First-principles data

When a free-standing (110) slab of tetragonal (P42/nmc) Hf₀.₅Zr₀.₅O₂ with 2 cation layers (hkl for a, b, c = 3.6, 3.6, 5.2 Å, Hf and Zr on alternating planes, lateral lattice relaxed, per-area values on the as-cut area, no adsorbates) is calculated with r²SCAN+rVV10 (remark: not checked against measurements; the film left that phase as it relaxed, and what it became depends on the search), the cation Bader charge averaged over cation layer 1 on both sides (layer 1 = outermost) is 2.60 e.

When a vacuum-separated HfO₂ (111) slab containing 10 cation planes and constructed from the non-centrosymmetric orthorhombic structure (space group Pca2_1) (polarization along c, 1 OH⁻ adsorbed on the positive surface and 1 H⁺ on the negative surface per 45 Å² cell) is calculated with r²SCAN+rVV10 (remark: not checked against measurements), the mean Bader charge of the cations in cation layer 1 from the face the polarization points toward is 2.64 e, the mean Bader charge of the cations in cation layer 2 from the face the polarization points toward is 2.66 e, the mean Bader charge of the cations in cation layer 3 from the face the polarization points toward is 2.67 e, the mean Bader charge of the cations in cation layer 4 from the face the polarization points toward is 2.66 e, the mean Bader charge of the cations in cation layer 5 from the face the polarization points toward is 2.66 e and the mean Bader charge of the cations in cation layer 6 from the face the polarization points toward is 2.66 e.

We ran r²SCAN+rVV10 on a freestanding (0001)-oriented film of wurtzite GaN (P63mc, 6 cation layers thick) (2×2, +1 N³⁻ on the positive face and −1 N³⁻ on the negative face, per 35 Å² cell) (remark: not checked against measurements) and found that its mean Bader charge of the cations in cation layer 1 from the face the polarization points toward is 1.55 e, its mean Bader charge of the cations in cation layer 2 from the face the polarization points toward is 1.61 e, its mean Bader charge of the cations in cation layer 3 from the face the polarization points toward is 1.62 e, its mean Bader charge of the cations in cation layer 4 from the face the polarization points toward is 1.62 e, its mean Bader charge of the cations in cation layer 5 from the face the polarization points toward is 1.62 e and its mean Bader charge of the cations in cation layer 6 from the face the polarization points toward is 1.48 e.

When a free-standing (010) film of 10 cation layers cut from θ (C2/m) Al2O3 (indexed on a 11.8 × 2.9 × 5.6 Å cell, with 6 H2O taken up on each face per 64 Å² cell) is calculated with r²SCAN+rVV10 (remark: not checked against measurements), the cation Bader charge averaged over cation layer 1 on both sides (layer 1 = outermost) is 2.50 e, the cation Bader charge averaged over cation layer 2 on both sides (layer 1 = outermost) is 2.51 e, the cation Bader charge averaged over cation layer 3 on both sides (layer 1 = outermost) is 2.50 e, the cation Bader charge averaged over cation layer 4 on both sides (layer 1 = outermost) is 2.50 e and the cation Bader charge averaged over cation layer 5 on both sides (layer 1 = outermost) is 2.50 e.